Computed values

When β′-MgAg is calculated with vdW-DF3-opt2, the formation energy is -0.3 eV/atom. As measured, it has a formation enthalpy of -37 kJ/mol. We ran PBE0 on bismuth zinc oxyborate (Bi2ZnB2O7) [Pba2] and found that its formation energy is -1.8 eV/atom. When Sr2SnSe5 [P21212] is calculated with r²SCAN, the formation energy is -1.4 eV/atom. We ran PBE on Pb4V2O4(Se2O5)(SeO3)4 [Fdd2] and found that its formation energy is -1.3 eV/atom. When CsDyZnTe3 [Cmcm] is calculated with SCAN, the formation energy is -1.2 eV/atom. We ran LAK on KAg11V4O16 [Pbca] and found that its formation energy is -1.5 eV/atom. We ran r²SCANh on Sc2Al [P63/mmc] and found that its formation energy is -0.4 eV/atom. We ran revTPSS on bismuthyl iodate (BiO(IO3)) [Pca21] and found that its formation energy is -0.8 eV/atom.